DFT results

compound  space group  functional  remark  result
Cs3MnF7  P4/mbm  r²SCAN+U  -  crystal density 4.49 g/cm^3; energy relative to the most stable decomposition products -5 meV per atom
Cs2PoO3  P321  r2SCAN  -  ΔEf -1.42 eV/atom
Ba2Sr2As2Te  R-3m  G0W0 with spin-orbit coupling  -  calculated band gap 2.54 eV
MnHfN2  I41/amd  r2SCAN  -  net spin moment 1.12 μ_B/atom
LiMnGeF7  P2  r²SCAN+rVV10  the magnetic order is undecided  largest atom-resolved magnetic moment 4.19 Bohr magnetons; magnetization 0.00 T; ferromagnetic stabilization energy relative to the lowest competing magnetic order -11 meV per magnetic atom
Yb7Pb3H2  I4/mmm  r2SCAN  -  ΔEf -0.62 eV/atom
cubic perovskite RbVF3  -  r²SCAN+U  -  current spin polarization P (maximized over direction) 0.0 %; largest altermagnetic band splitting 0.00 eV; average altermagnetic (AM) splitting of opposite-spin bands 0.000 eV
CsBiCl6  R-3  r²SCAN+rVV10  -  ΔEf -1.22 eV/atom
LaBe2H7  P21  PBEsol  -  ΔEf -0.26 eV/atom
LiAg2PS4  I-42m  r²SCAN+rVV10  -  cell volume per atom 19.1 Å³/atom
MnPd2F6  Pbcn  r²SCAN+U  -  largest atom-resolved magnetic moment 4.17 Bohr magnetons; magnetization 0.00 T; ferromagnetic stabilization energy relative to the lowest competing magnetic order -96 meV per magnetic atom
SrB2O3F2  P63cm  G₀W₀@r²SCAN, before the exciton  -  calculated G₀W₀ quasiparticle gap (excitonic effects neglected) 10.86 eV